WIrCu in P4/nmm was studied in DFT-LDA, where its ΔEf equals -0.03 eV atom⁻¹.
Zr4AgGa in I422 was studied in r2SCAN meta-GGA, where its ΔEf equals -0.24 eV atom⁻¹.